Sr3CaN2 in C2/m was studied in HSE06 hybrid DFT, where its calculated bandgap equals 0.00 eV.